First-principles data

formula  case  method  remark  result
monoclinic HfO2(001) hydroxylated to 7.6 bridged OH groups/nm²  C atom (in C5H7O2; bonded to O and 2 C; one of 2 alike) of reacted acetylacetone (enol) (split into C5H7O2 (on Hf) and H (on O)), coverage 0.95 per nm²  r²SCAN on r²SCAN+rVV10 geometries  other products may be lower  Bader atomic charge q(C) in the electronic ground state 0.79 e; Bader charge of C with the core hole (hole charge included) -0.32 e; number of electrons gained by the adsorbate on core-hole formation from Bader analysis, which overestimates the charge transfer 0.15; difference between the highest and lowest initial-state C 1s shifts of like atoms 0.11 eV
(101) surface of α-cristobalite SiO2 with a single-silanol density of 4.9 nm⁻²  C atom (in a molecule with no bond to the surface; bonded to 3 F and C; one of 2 alike) of intact adsorbed hexafluoroacetylacetone (enol), coverage 0.61 per nm²  r²SCAN on r²SCAN+rVV10 geometries  -  Bader atomic charge q(C) in the electronic ground state 1.88 e; Bader charge of C with the core hole (hole charge included) 0.92 e; number of electrons gained by the adsorbate on core-hole formation from Bader analysis, which overestimates the charge transfer 0.05; difference between the highest and lowest initial-state C 1s shifts of like atoms 0.23 eV
1 ML H(fcc)/Ru(0001)  C atom (in CHF2; bonded to H and 2 F, and to Ru of the surface) of reacted CF2 (turned into CHF2 (with H from the slab, on Ru)), coverage 0.99 per nm²  r²SCAN on r²SCAN+rVV10 geometries  other products may be lower  Bader atomic charge q(C) in the electronic ground state 0.93 e; Bader charge of C with the core hole (hole charge included) 0.22 e; number of electrons gained by the adsorbate on core-hole formation from Bader analysis, which overestimates the charge transfer 0.70
adsorbate-free (111) surface of CoSi2 with Si/Co/Si as its top three atomic layers  C atom (in CH3Al; bonded to 3 H and Al) of reacted AlMe3 (split into CH3Al (on Co and Si) and 2 × CH3 (on Si)), coverage 0.91 per nm²  r²SCAN on r²SCAN+rVV10 geometries  other products may be lower  Bader atomic charge q(C) in the electronic ground state -0.70 e; Bader charge of C with the core hole (hole charge included) -1.35 e; number of electrons gained by the adsorbate on core-hole formation from Bader analysis, which overestimates the charge transfer 0.53
uncovered (111) face of iridium  C atom (bonded to 3 H and C; C-C 1.52 Å; 3.0 Å above the adsorbate-free surface's top heavy atom) of intact adsorbed AlEt3, coverage 0.98 per nm²  r²SCAN on r²SCAN+rVV10 geometries  partly dissociated, with a bond stretched by over 18%  Bader atomic charge q(C) in the electronic ground state 0.03 e; Bader charge of C with the core hole (hole charge included) -1.11 e; number of electrons gained by the adsorbate on core-hole formation from Bader analysis, which overestimates the charge transfer 0.52
fluorine-passivated Si(100)-2×1 surface with a single F on every dimer atom  C atom (bonded to H and 2 C; one of 3 alike) of intact adsorbed pyridine, coverage 0.85 per nm²  r²SCAN on r²SCAN+rVV10 geometries  at best metastable, as a reacted form is lower; less sure, as electrons probably drifted into a level that the hole pulls down  Bader charge of C with the core hole (hole charge included) -1.23 e; number of electrons gained by the adsorbate on core-hole formation from Bader analysis, which overestimates the charge transfer 0.29
clean NiSi(010) (Pnma setting, b the shortest axis)  C atom (in C4H10AlO; bonded to 3 H and C; one of 2 alike) of reacted AlMe2(OiPr) (split into C4H10AlO (on Ni and Si) and CH3 (on Si)), coverage 0.44 per nm²  r²SCAN on r²SCAN+rVV10 geometries  the thin slab distorts; the surface is metastable, as it has a lower form; other products may be lower  Bader atomic charge q(C) in the electronic ground state -0.02 e; Bader charge of C with the core hole (hole charge included) -1.12 e; number of electrons gained by the adsorbate on core-hole formation from Bader analysis, which overestimates the charge transfer 0.34; difference between the highest and lowest initial-state C 1s shifts of like atoms 0.28 eV
hydroxylated wurtzite ZnO(0001) (5.6 bridging OH/nm²)  C atom (in C2H6Ga; bonded to 3 H and Ga; one of 2 alike) of the adsorbed product of the step O-H* + GaMe3 → O-GaMe2* + CH4, coverage 0.92 per nm²  r²SCAN on r²SCAN+rVV10 geometries  the slab has an unscreened polarization field; the product may have lower forms  Bader atomic charge q(C) in the electronic ground state -0.38 e; Bader charge of C with the core hole (hole charge included) -1.19 e; number of electrons gained by the adsorbate on core-hole formation from Bader analysis, which overestimates the charge transfer 0.15; difference between the highest and lowest initial-state C 1s shifts of like atoms 0.15 eV